DFT results

rev-vdW-DF2 gives SiH2I adsorbed on the (100) face of CoSi terminated by both cobalt and silicon and already bearing 13.7 silicon adatoms per square nanometer (lateral cell area: 1.17 nm²) a net Bader charge of the adsorbate of -0.07 e, a ΔWF on adsorption of 0.11 eV and a maximum harmonic vibrational wavenumber of the adsorbate of 2157 cm⁻¹.
ωB97M-V/SMD//B3LYP-D4 predicts that oxalic acid cleavage of the Al-O bond in Al(OH)2(H2O)-OAl(OH)2(H2O), a cluster model of Al2O3, in aqueous solution (3 extra explicit H2O, [etchant] = 1 M, incoming ligand coordinates to the metal first) (remark: this method missed its lab check; includes the metal's uptake of water; the metal may hold too few waters; forms with a further bridge, which can be much lower, were left out) has a ΔG(separated reactants → product complex) at 25 °C of -93.9 kJ mol⁻¹.
LDA gives a 180°-twisted (antiparallel) CdI2 bilayer whose stacking slides from AbC AcB to AbC BaC (stacking sequence read from the bottom up, capital letters denote anions) (remark: not checked against measurements) a C11 (2D, monolayer) of 31.0 N/m and a C12 (2D, monolayer) of 9.7 N/m.
r2SCAN on r2SCAN+rVV10 geometries predicts that a vacuum-separated ZrO2 (001) slab containing 6 cation planes and constructed from the non-centrosymmetric orthorhombic structure (space group Pca2_1) (polar c axis, 2 H2O adsorbed on each surface per 27 Å² cell, surfaces labeled by the as-cut polarization) (remark: the same calculation in r2SCAN+rVV10 missed its lab check; the film left that phase as it relaxed, and what it became depends on the search; rough, as the bare film leaves this phase) has a total-energy change on adsorption per H2O added to the pristine slab (negative if stabilizing) of -1.357 eV.
RPBE//rev-vdW-DF2 predicts that the reaction Si3H8* → SiH3SiH2* + SiH3* on Si-terminated PtSi(011) (axes b < a < c) precovered with 6.3 Cl per nm² (1.58 nm² cell) (remark: the surface itself rearranges) has a reverse activation barrier from the separately adsorbed products of 1.64 eV.
DD-PBE0 on HSE06 geometries gives yttrium at the germanium position (Y_Ge) in alpha-quartz germanium dioxide (space group P3121, trigonal) (charge +2, spin 3/2, about C1 symmetry, nucleus: O with 2 Ge at 1.75 Å, 5.13 Å from the atom with the most spin) (remark: a lower, rearranged state exists; a state with opposed spins is lower; the ground state is unsure) an isotropic ¹⁷O hyperfine constant A_iso of -1.69 MHz, a ¹⁷O anisotropic hfi parameter (A∥ − a)/2 of -2.02 MHz, an e²qQ/h for ¹⁷O of -7.34 MHz and a ∫(ρ↑ − ρ↓) dV over the atom's Voronoi cell of 0.030 electrons.
GGA-PBEsol gives the band of the Ir-F stretch of F bonded to Ir (one mode per cell) at the reacting site before the step F* + H* → HF (earlier: HF dissociates at a bond to H) on clean Ir(111) surface (A_cell = 1.0 nm²) (remark: such values missed their lab check in r2SCAN+rVV10) a harmonic frequency ω of 540 cm⁻¹.
HSE06 ΔSCF on r2SCAN+rVV10 geometries predicts that a Si atom (in a molecule with no bond to the surface; bonded to 2 H and 2 N) of intact adsorbed SiH2(NHtBu)2 on (0001)-oriented α-Al2O3 with its surface hydroxylated to 15.3 bridging OH per nm² (adsorbed at an areal density of 0.73/nm²) (remark: not checked against measurements) has a core-level Si 2p3/2 binding-energy shift (relative to Si bonded to 2 H and 2 N in gaseous SiH2(NHtBu)2) of -0.74 eV.
B3LYP-D4/C-PCM with no outer waters predicts that the monocation [Mo(C2O4)(H2O)4]⁺ in water solution (octahedral, quartet, ligand bound by 2 carboxyl O; ligand, in any protonation state: oxalate) has a length of the bond between Mo and the carboxyl O of the ligand of 2.067 Å, a shortest Mo–O(aqua) bond length of 2.154 Å and a maximum Mo–O(water) bond length of 2.181 Å.
HSE predicts that Mg on Ga's site with added H near the interface of Si3N4 on the polar faces of GaN (Ga-face GaN(0001)/Si3N4, interface no. 1, 0.9 Å on the GaN side) (remark: one site in one model; shallow levels aren't counted; its depth differs with its charge) has a stable charge state for E_F from E_V to E_C in GaN of 0.00 e.
optB88-vdW//rev-vdW-DF2 gives Ni(cyclo[CCHCHCHCH])(NO) adsorbed on Ni-terminated δ-Ni2Si(100) (axes b < a < c) precovered with 15.3 Si per nm² (1.05 nm² cell) (remark: the same calculation in rev-vdW-DF2 missed its lab check on clean surfaces; the surface itself rearranges; an adsorbed state may be short-lived) a ΔE_f (vs. Ni(s), CH4(g), NH3(g), H2O(g), H2(g)) of 6.37 eV.
r²SCAN gives (0001) cleavage through a layer of substitutional Au on Ru sites in ruthenium (space group P63/mmc, hexagonal) (gold sheet concentration 3.95/nm², equivalent to 1 in every 4 primitive planar cells, neutral supercell, to be split at an interlayer distance of 2.13 Å, Au in the still intact crystal) a q_Bader(Au) of -0.48 e, a nearest Au–Ru separation of 2.704 Å and an elongation along the sheet normal of 0.04 Å.
HSE06 on r2SCAN geometries predicts that amorphous In-Ga-Zn oxide (In:Ga:Zn = 1:2:1) (defect-free) (remark: such values missed their lab check, which had only other elements; a learned potential made the glass) has a mean ¹¹⁵In NQCC magnitude (C_Q, average of 8 quenched configurations) of 223 MHz, a mean absolute ¹¹⁵In quadrupolar coupling constant C_Q (minimum of 8 quenched samples) of 205 MHz, a mean absolute ¹¹⁵In quadrupolar coupling constant C_Q (maximum of 8 quenched samples) of 252 MHz and a 1σ variation of the mean ¹¹⁵In C_Q magnitude across 8 quenched samples of 17 MHz.
r²SCAN predicts that an O atom (bonded to 2 Ga and 1 Zn; 3.83 Å from the defect) at interstitial H (charge -1; as a hydroxyl; nearest metals Zn at 2.5 Å, Zn at 2.6 Å, Zn at 2.6 Å, Ga at 2.7 Å and In at 2.7 Å) in amorphous multicomponent oxide with In, Ga and Zn cations in a mole ratio of 2:1:3 (remark: such values missed their lab check; a learned potential made the glass; it may ionize in a larger cell; metals trap two of the electrons, and in HSE06 such forms are almost never as stable as charge +1) has a nuclear quadrupole coupling constant C_Q of ¹⁷O of 3.75 MHz and a η (EFG) of 0.47.
LAK on r2SCAN geometries gives an O atom (of a hydroxyl; neighbours Ga at 1.88 Å (which has 4 O), Ga at 1.94 Å (5 O); H at 0.976 Å; 0.98 Å from the defect) at interstitial H (charge +1; as a hydroxyl; nearest metals Ga at 2.5 Å, Ga at 2.5 Å, Ga at 2.8 Å, Ga at 2.9 Å and Ga at 3.2 Å) in Ga2O3 in the amorphous phase (remark: such values missed their lab check; a learned potential made the glass; includes a lasting rearrangement of the glass; the sign means little, as η is near 1) a nuclear quadrupole coupling constant C_Q of ¹⁷O of -6.49 MHz and a η (EFG) of 0.84.
LAK on r2SCAN geometries gives a Zn atom (bonded to 4 O at 1.90 to 2.09 Å) (the lower in coupling of 2 such) in Ga-Zn-O in the amorphous phase (Ga:Zn at. ratio 1:5) (no defects, quench #5) (remark: such values missed their lab check; a learned potential made the glass) an electric quadrupole interaction constant C_Q(⁶⁷Zn) of -26.4 MHz.